InGaZnO4 quenched into the amorphous state at 270 K ps⁻¹, O atom (bonded to 3 In and 1 Zn; 3.62 Å from the defect) at interstitial H (charge -1; as H on metal; nearest metals Ga at 1.8 Å, Zn at 1.8 Å, Zn at 2.0 Å, Ga at 2.7 Å and In at 3.5 Å) by DFT-r2SCAN (remark: such values missed their lab check; a learned potential made the glass; usually not the lowest form at this charge) → quadrupole coupling C_Q of ¹⁷O 2.01 MHz, field-gradient asymmetry η 0.65